Calculated properties

Within RPBE, zinc-blende Si$_{0.5}$Sn$_{0.5}$(110) (6.4 Å thick hydrogen-passivated film) is found to have an electron affinity of 3.06 eV.
Within AM05, the (001) surface of tetragonal WSi2 (space group I4/mmm) (11.7 Å film) (remark: doubtful: it includes the strain energy of another functional's geometry) is found to have a surface energy σ of 2.97 J m⁻².
Within r²SCAN, W$_{2}$MoTaN$_{4}$(11-20) (space group P3m1) (thickness t = 5.8 Å) is found to have a mean density of states in a window of roughly ±0.2 eV centred on E$_{F}$ of 0.503 states/eV per atom.
A neutral H$_{i}$ center in Zr$_{2}$CSi (space group Pmc2$_{1}$) (vs. pure elements, 32 atoms/cell) was studied in r²SCAN, where its E$_{form}$ equals 0.19 eV.
SrPd$_{2}$Ge$_{2}$ (space group I4/mmm) was studied in PET-OMAD-S (machine-learned potential), where its ΔH$_{f}$ equals -0.74 eV atom⁻¹.
SnSi$_{2}$Ge$_{3}$(100) (space group Pmn2$_{1}$) (8.1 Å thick hydrogen-passivated film) was studied in LAK, where its calculated E$_{g}$^dir equals 1.682 eV.
Within GGA-PBE, IrPtO$_{4}$(100) (space group P-42$_{1}$m) (thickness t = 9.1 Å) is found to have a calculated band gap E$_{g}$ of 0.00 eV.
ScAl3N4 (space group Pm-3m) was studied in GGA-PBEsol, where its cell volume per atom equals 9.2 A^3/atom.
Within GGA-PBE, Y$_{5}$Ru$_{2}$(001) (space group C2/c) (thickness t = 3.6 Å) is found to have a mean density of states in a window of roughly ±0.2 eV centred on E$_{F}$ of 0.793 states/eV per atom.
A sheet of InSbSe3 (space group R3m) (1 layer) was studied in PET-OMAD-S+D3(BJ) (machine-learned potential), where its ΔH$_{f}$ equals -0.26 eV atom⁻¹.
A neutral V$_{Al}$ center (6-fold site) in theta-aluminum(III) oxide (calculated in a cell of 30 atoms) was studied in GGA-PBEsol, where its mean radial shift ⟨Δr⟩ of the defect's first neighbours (negative if inward) equals 0.208 Å and its maximum host-atom displacement equals 0.376 Å.
Within GGA-PBE, Ba$_{2}$TiRuO$_{6}$ (space group P4/mmm) is found to have a ΔH$_{f}$ of -2.43 eV atom⁻¹.
A thin film exposing the (111) face of cobalt disilicide (CoSi$_{2}$) (approximately 9 Å thick, with W on the outermost Si sites) was studied in GGA-PBE, where its work function φ equals 4.30 eV.
Within HSE06@PBE, a neutral S$_{i}$ center in Zn$_{3}$S$_{2}$Se (space group I-4m2) (-1.5% biaxial strain in the (001) plane, 30-atom supercell) is found to have a calculated widest band gap in the vicinity of the Fermi level of 2.909 eV and a calculated ε(lowest unoccupied) − ε(highest occupied) of 2.909 eV.
Within GGA-PBE, BaLiTeF(100) (space group P4/nmm) (thickness t = 4.5 Å) (remark: doubtful: it includes the strain energy of another functional's geometry) is found to have a surface energy σ of 0.46 J m⁻².
Within GGA-PBEsol, a neutral V$_{I}$ center in CdHgPI (space group Pmm2) (calculated in a cell of 32 atoms) is found to have a mean radial shift ⟨Δr⟩ of the defect's first neighbours (negative if inward) of 0.223 Å and a maximum host-atom displacement of 0.298 Å.
ordered Ge$_{0.25}$Sn$_{0.75}$O$_{2}$ (space group P2/m) was studied in r²SCAN, where its cell volume per atom equals 11.4 A^3/atom.
ordered In$_{0.5}$Ga$_{0.5}$Se (space group P3m1) was studied in HSE, where its calculated band gap E$_{g}$ equals 1.15 eV.
TaWN$_{2}$(11-20) (space group P-6m2) (thickness t = 8.7 Å) was studied in r²SCAN, where its surface energy σ equals 2.24 J m⁻².
A neutral O vacancy (site 1 of 5) in TaNbO5 (space group Immm) (42-atom cell, from the pure elements) was studied in SevenNet-l3i5 (machine-learned potential), where its E$_{form}$ equals 4.18 eV.
A neutral V$_{Fe}$ center in rhombohedral bismuth iron oxide (space group R3c) (calculated in a cell of 30 atoms) was studied in r²SCAN (remark: doubtful), where its net spin magnetisation per cell equals 2 Bohr magnetons.
Within MACE-MPA-0 (machine-learned potential), PbGe$_{2}$Si$_{3}$C$_{6}$ (space group P31m) is found to have a cell volume per atom of 12.6 A^3/atom.
ordered Hg$_{0.5}$Cd$_{0.5}$(11-20) (space group R-3m) (thickness t = 10.6 Å) was studied in GGA-PBE, where its work function φ equals 4.04 eV.
Within GGA-PBEsol, Hf$_{3}$ZrNb$_{2}$C$_{3}$N$_{3}$ (space group Pm) is found to have a volumetric mass density of 10.71 g/cc, a mean nearest-neighbour distance of 2.224 Å, an a-axis length of 5.551 Å, a unit-cell parameter b of 3.196 Å, a c-axis length of 7.780 Å and a β (conventional cell) of 90.02 °.